Simulation summary

When the vacancy–C complex (VSi–CSi) in 4H-SiC (4H polytype, charge -1, spin 3/2, on the hexagonal site of Si and the quasi-cubic site of Si, about Cs symmetry, nucleus: C with 3 Si at 1.82 to 1.84 Å, 3.41 Å from the atom with the most spin, mean of 2 alike) is calculated with DD-PBE0 on HSE06 geometries, the carbon-13 contact hyperfine coupling is 39.0 MHz, the axial component b of the carbon-13 hyperfine tensor (A∥ = a + 2b) is 16.0 MHz and the net spin within the atom's Voronoi cell is 0.552 electrons.